Calculated properties

| crystal | case | method | remark | reaction energy to the adsorbed products, relative to the separated reactants [eV] |
|---|---|---|---|---|
| β-Si3N4(0001) with 6.0 OH and 6.0 NH per nm² | reaction Hacac → acac* + H* (by O-H scission, opening one of the surface's Si-N bonds; Hacac = acetylacetone (enol)), 1.50 nm² cell | optB88-vdW//r2SCAN+rVV10 | not checked against measurements; the slab has a lower form | 0.70 |